First-principles data

formula & case & method & remark & result \\
\hline
hydroxylated monoclinic ZrO$_{2}$ ($\bar{1}$11) facet with 4.5 μ-OH groups per nm² & Zr atom (in C7H12NOZr; bonded to O, N and 5 C, and to 2 O of the surface) of the adsorbed product of the step O-Zr(C5H5)(NMe2)2* + H2O → O-Zr(C5H5)(NMe2)(OH)* + HNMe2 (earlier: ZrCp(NMe2)3 binds at O-H and loses NMe2 as HNMe2), adsorbed at an areal density of 0.75/nm² & r²SCAN ΔSCF on r²SCAN+rVV10 geometries & its lab check passed, but had no case like this; the product may have lower forms; less sure for a transition metal in a compound & core-level Zr 3d5/2 binding-energy shift (relative to the substrate's own line) -0.24 eV; initial-state part of the Zr 3d5/2 shift (relative to the substrate's own line) -0.20 eV; final-state (screening) part of the Zr 3d5/2 shift (relative to the substrate's own line) -0.04 eV \\
silicon (100) surface in the 2×1 reconstruction with one hydrogen atom bonded to each dimer atom & Zr atom (in C6H18N3Zr; bonded to 3 N, and to Si of the surface) of the adsorbed product of the step Si-H* + Zr(NMe2)4 → Si-Zr(NMe2)3* + HNMe2, adsorbed at an areal density of 0.85/nm² & HSE06 ΔSCF on r²SCAN+rVV10 geometries & not checked against measurements; the product may have lower forms; less sure for a transition metal in a compound & core-level Zr 3d5/2 binding-energy shift (relative to Zr bonded to 4 N in gaseous Zr(NMe2)4) -0.18 eV \\
O-covered Ir(111) (0.25 ML, fcc sites, 2×2) & Zr atom (bonded to 3 N and 5 C, and to O of the surface) of intact adsorbed ZrCp(NMe2)3, adsorbed at an areal density of 0.98/nm² & r²SCAN ΔSCF on r²SCAN+rVV10 geometries & not checked against measurements; less sure for a transition metal in a compound & core-level Zr 3d5/2 binding-energy shift (relative to Zr bonded to 3 N and 5 C in gaseous ZrCp(NMe2)3, after adding the adsorbate-free surface's work function) 0.67 eV; initial-state part of the Zr 3d5/2 shift (relative to Zr bonded to 3 N and 5 C in gaseous ZrCp(NMe2)3, after adding the adsorbate-free surface's work function) 2.53 eV; final-state (screening) part of the Zr 3d5/2 shift (relative to Zr bonded to 3 N and 5 C in gaseous ZrCp(NMe2)3, after adding the adsorbate-free surface's work function) -1.86 eV \\
surface-hydroxylated (0001) α-Al$_{2}$O$_{3}$ (areal density of bridging OH = 15.3 nm⁻²) & Zr atom (bonded to 4 N, and to O of the surface) of intact adsorbed Zr(NEtMe)4, adsorbed at an areal density of 0.73/nm² & r²SCAN ΔSCF on r²SCAN+rVV10 geometries & not checked against measurements; less sure for a transition metal in a compound & core-level Zr 3d5/2 binding-energy shift (relative to Zr bonded to 4 N in gaseous Zr(NEtMe)4) -0.36 eV; initial-state part of the Zr 3d5/2 shift (relative to Zr bonded to 4 N in gaseous Zr(NEtMe)4) 0.41 eV; final-state (screening) part of the Zr 3d5/2 shift (relative to Zr bonded to 4 N in gaseous Zr(NEtMe)4) -0.77 eV \\
dehydrated amorphous SiO$_{2}$ surface exposing strained silicon atoms and bearing 1.4 free OH groups per square nanometer & Zr atom (in C9H24N3Zr; bonded to 3 N, and to 3 O of the surface) of reacted Zr(NEtMe)4 (split into C9H24N3Zr (on O and Si) and C3H8N (on Si)), adsorbed at an areal density of 0.69/nm² & r²SCAN ΔSCF on r²SCAN+rVV10 geometries & not checked against measurements; one small patch, and a learned potential made the glass; the surface is metastable, as it has a lower form; other products may be lower; less sure for a transition metal in a compound & core-level Zr 3d5/2 binding-energy shift (relative to Zr bonded to 4 N in gaseous Zr(NEtMe)4) 1.01 eV; initial-state part of the Zr 3d5/2 shift (relative to Zr bonded to 4 N in gaseous Zr(NEtMe)4) 1.52 eV; final-state (screening) part of the Zr 3d5/2 shift (relative to Zr bonded to 4 N in gaseous Zr(NEtMe)4) -0.51 eV \\
hydroxylated m-HfO$_{2}$($\bar{1}$11) with terminal and bridging OH coverages of 2.3 and 2.3 nm⁻² & Zr atom (in C6H18N3Zr; bonded to 3 N, and to 2 O of the surface) of reacted Zr(NMe2)4 (split into C6H18N3Zr (on Hf and O) and C2H7N (with H from the slab, with no bond to the surface)), adsorbed at an areal density of 0.76/nm² & HSE06 ΔSCF on r²SCAN+rVV10 geometries & not checked against measurements; other products may be lower; less sure for a transition metal in a compound & core-level Zr 3d5/2 binding-energy shift (relative to Zr bonded to 4 N in gaseous Zr(NMe2)4) 0.56 eV \\